DFT-r2SCAN gives MgTiVO4 (#8) (remark: not the ground state) a volume per atom of 10 Å^3/atom.